DFT results

1. transition state of the gas-phase ligand exchange Ru(acac)2(CO)2 + BH3 → RuH(acac)(CO)2 + BH2OC(CH3)(CHC(CH3)(O)), singlet path, step 1 of 2; acac: acetylacetonate: ωB97X-V length of the Ru–O bond that is cleaved in the reaction 2.12 Å, MBO(Ru–O) for the bond broken during the reaction 0.52, length of the B–H bond that is cleaved in the reaction 1.24 Å, MBO(B–H) for the bond broken during the reaction 0.80, distance between the Ru and H atoms that become bonded in the reaction 2.24 Å, Mayer bond order of the Ru–H bond formed in the reaction 0.15